Computed values

Within r2SCANh, a neutral strontium self-interstitial (Sr_i) in LiSrN (space group P4_2/mmc) (24-atom supercell) is found to have a calculated widest gap near the Fermi level of 0.815 eV and a calculated gap between filled and empty levels of 0.000 eV. Within PBE0@PBE, Sn2GeSiO8 (space group Cmm2) is found to have a calculated widest gap near the Fermi level of 4.059 eV and a calculated gap between filled and empty levels of 4.059 eV. Within revTPSS, SrSnO3 (strontium tin oxide) (space group R-3) is found to have a calculated widest gap near the Fermi level of 3.035 eV and a calculated gap between filled and empty levels of 3.035 eV. When SrSnO3 (Pnma) is measured, the band gap is 4.16 eV. Neutral antisite gallium on the aluminum sublattice (Ga_Al) in Ga2AlSb3 (space group Cm) (30-atom supercell) was studied in DFT-PBEsol, where its calculated widest gap near the Fermi level equals 0.341 eV and its calculated gap between filled and empty levels equals 0.341 eV.